Calculated properties

MgNb2Ir3(1 1 0) surface (P4/mmm, No. 123) (4.1 Å thin film) was studied in optB88-vdW, where its WF equals 4.58 eV.
LaHg2(11-20) surface (P6/mmm, No. 191) (10.0 Å thin film) was studied in PBEsol, where its WF equals 3.90 eV.